| compound | space group | method | remark | enthalpy of mixing ΔH_mix from the P3̄m1 end members FrAu₃Se₂ and CsAu₃Se₂ [meV atom⁻¹] |
|---|---|---|---|---|
| FrCsAu₆Se₄ | C2/m | SCAN | doubtful: it includes the strain energy of another functional's geometry | 0.185 |